a-InGaZnO₄ (cooling rate 270 K/ps), O atom (bonded to 1 In and 2 Ga; 3.45 Å from the defect) at interstitial H (charge +1; as a hydroxyl; nearest metals Zn at 2.6 Å, In at 2.6 Å, In at 2.7 Å, Ga at 3.4 Å and Ga at 3.4 Å)
functional: DFT-r2SCAN
remark: such values missed their lab check; a learned potential made the glass
quadrupole coupling C_Q of ¹⁷O: 4.93 MHz
field-gradient asymmetry η: 0.60